Simulation summary

Q: What does DFT-HSE06 give for AgCo₅Al₆ (Cmmm, no. 65) (remark: doubtful)?
A: The volume is 12.5 Å³ per atom.

Q: What does SevenNet-l3i5 (machine-learned potential) give for CrV2MoN4 (P3m1) (P3m1 order with 4% unlike pairs)?
A: The bulk modulus is 295 GPa.

Task: estimate the N12-SX result for AgNCO (Cmcm, no. 63) (at 2 GPa).
Answer: calculated smallest direct gap 3.206 eV

Q: What does DFT-r2SCAN give for SnSiO₄ (P312, no. 149) (-1.5% (0001) biaxial strain)?
A: The lattice constant a is 5.220 Å, the lattice constant c is 19.36 Å, the density is 3.065 g/cm³ and the strain normal to the (0001) plane is 0.970 %.

Task: estimate the DFT-PBEsol result for MgZnSSe (Pm, no. 6).
Answer: static dielectric constant 8.3

Task: estimate the DFT-r2SCAN result for SrZn₅Te₆ (C2/m, no. 12).
Answer: mean distance from the Zn site to its 6 nearest neighbours 2.999 Å

Task: estimate the DFT-PBEsol result for Au5Zn4Sn (P4/mmm).
Answer: lowest optical phonon at the zone centre (negative if imaginary) 19.29 cm⁻¹

Task: estimate the vdW-DF2 result for MgPd₄Ag₄ (I4/mmm, no. 139).
Answer: density of states within about 0.2 eV of the Fermi level 0.326 states/eV per atom